Au$_{2}$Mg$_{6}$Rh [No. 164] / r2SCAN / hyperbolic window width: 0.00 eV / average interband contribution to Im(ε) in the 800–2500 nm range: 35
Cl$_{4}$H$_{2}$Ni$_{5}$O$_{16}$Se$_{6}$ [No. 15] / r2SCAN+U / energy above hull (E$_{hull}$): 0.0 meV/atom / theoretical density: 3.75 g cm⁻³
InPt$_{8}$Rh$_{4}$ [No. 12] / r2SCAN / magnetization M: 0.47 μB per atom
Cs$_{2}$ISe [No. 139] / r2SCAN+rVV10 / closest Se–Se contact distance: 2.42 Å / minimum cesium–selenium bond distance d$_{min}$: 3.58 Å / minimum cesium–iodine bond distance d$_{min}$: 3.84 Å
HfIn$_{3}$Ti$_{4}$ [No. 123] / r2SCAN / principal EFG component V$_{zz}$ at the Hf site: -25.3 ×10²¹ V/m² / electric field gradient asymmetry η at the hafnium nucleus: 0.10 / magnitude of e²qQ/h at the Hf site: 2061 MHz / highest NQR transition frequency for Hf: 441 MHz / principal EFG component V$_{zz}$ at the Ti site: -3.07 ×10²¹ V/m² / electric field gradient asymmetry η at the titanium nucleus: 0.13
InRh$_{7}$ [No. 225] / r2SCAN / shear modulus G: 126 GPa / Young's modulus: 324 GPa / Poisson coefficient: 0.28 / theoretical density: 12.1 g cm⁻³ / inverse volume compressibility: 248 GPa / universal elastic anisotropy index: 0.47
AgAl$_{7}$Sr$_{2}$ [No. 99] / r2SCAN / bulk modulus B$_{0}$: 62 GPa
InSbSe [No. 6] / GW (G0W0@r2SCAN) / computed E$_{g}$^dir: 1.89 eV / quasiparticle renormalization factor Z at the VBM: 0.77 / CBM quasiparticle weight Z: 0.79 / computed energy gap including spin-orbit interaction: 1.57 eV / computed min. direct gap (incl. SOC): 1.83 eV